First-principles data

Within r2SCAN, CuAu7 in Fm-3m, No. 225 is found to have an ε1 at 633 nm of -8.9 and an absorptive part ε2 of the complex permittivity for 633 nm light of 3.2.

Within r2SCAN, Sc2IrGa8 in P4/mmm, No. 123 is found to have an ε1 at 633 nm of -2.5 and an absorptive part ε2 of the complex permittivity for 633 nm light of 30.

MgRh2Pt in Imma, No. 74 was studied in r2SCAN, where its ε1 at 633 nm equals -21 and its absorptive part ε2 of the complex permittivity for 633 nm light equals 18.

Within r2SCAN, BaCoGa3 in Pm-3m, No. 221 is found to have an ε1 at 633 nm of 12 and an absorptive part ε2 of the complex permittivity for 633 nm light of 22.

HfZr2TiO in P4/mmm, No. 123 was studied in r2SCAN, where its ε1 at 633 nm equals -0.34 and its absorptive part ε2 of the complex permittivity for 633 nm light equals 27.

Within r2SCAN, Ca3HfPt4 in P4/mmm, No. 123 is found to have an ε1 at 633 nm of -12 and an absorptive part ε2 of the complex permittivity for 633 nm light of 13.

MoCrMnGa in F-43m was studied in r2SCAN, where its ε1 at 633 nm equals 11 and its absorptive part ε2 of the complex permittivity for 633 nm light equals 25.

Within r2SCAN, ScAlB4 in Cmmm, No. 65 is found to have an ε1 at 633 nm of 1.4 and an absorptive part ε2 of the complex permittivity for 633 nm light of 13.

CaSn2Bi2 in R-3m, No. 166 was studied in r2SCAN+rVV10, where its ε1 at 633 nm equals 18 and its absorptive part ε2 of the complex permittivity for 633 nm light equals 38.

Within r2SCAN, HfZr3C2Te2 in P3m1, No. 156 is found to have an ε1 at 633 nm of 0.17 and an absorptive part ε2 of the complex permittivity for 633 nm light of 13.

LaZnAsN in R3m, No. 160 was studied in r2SCAN, where its ε1 at 633 nm equals -1.0 and its absorptive part ε2 of the complex permittivity for 633 nm light equals 3.6.

SrMg2In in Cmcm, No. 63 was studied in r2SCAN, where its ε1 at 633 nm equals -5.3 and its absorptive part ε2 of the complex permittivity for 633 nm light equals 16.

CaPdSb2 in Cmcm, No. 63 was studied in r2SCAN+rVV10, where its ε1 at 633 nm equals -0.95 and its absorptive part ε2 of the complex permittivity for 633 nm light equals 12.

LaNb2O6 in C2/m, No. 12 was studied in r2SCAN, where its ε1 at 633 nm equals 4.3 and its absorptive part ε2 of the complex permittivity for 633 nm light equals 2.5.

Within r2SCAN, Ca2Mg3Au2Ga in Cm, No. 8 is found to have an ε1 at 633 nm of -7.0 and an absorptive part ε2 of the complex permittivity for 633 nm light of 15.

Within r2SCAN, Ca6ZnAl in I4/mmm, No. 139 is found to have an ε1 at 633 nm of -9.2 and an absorptive part ε2 of the complex permittivity for 633 nm light of 5.3.

Within r2SCAN, BaMgPdGe2 in I-4m2, No. 119 is found to have an ε1 at 633 nm of 3.9 and an absorptive part ε2 of the complex permittivity for 633 nm light of 14.

Within r2SCAN+rVV10, CsHgCl2 in I4/mmm is found to have an ε1 at 633 nm of 5.2 and an absorptive part ε2 of the complex permittivity for 633 nm light of 2.3.

Within r2SCAN, SmMnSi in P4/nmm is found to have an ε1 at 633 nm of 6.2 and an absorptive part ε2 of the complex permittivity for 633 nm light of 21.

Within r2SCAN, Ba4Pd3 in R-3m, No. 166 is found to have an ε1 at 633 nm of 1.1 and an absorptive part ε2 of the complex permittivity for 633 nm light of 14.

Zr4Ti3 in P63/m, No. 176 was studied in r2SCAN, where its ε1 at 633 nm equals -1.6 and its absorptive part ε2 of the complex permittivity for 633 nm light equals 31.

Within r2SCAN, Mg14InSn in P4/mmm, No. 123 is found to have an ε1 at 633 nm of -29 and an absorptive part ε2 of the complex permittivity for 633 nm light of 15.

Within r2SCAN, Pd3Au5 in Cmmm, No. 65 is found to have an ε1 at 633 nm of -6.2 and an absorptive part ε2 of the complex permittivity for 633 nm light of 16.

Pd2Hg5 in P4/mbm, No. 127 was studied in r2SCAN, where its ε1 at 633 nm equals -7.5 and its absorptive part ε2 of the complex permittivity for 633 nm light equals 13.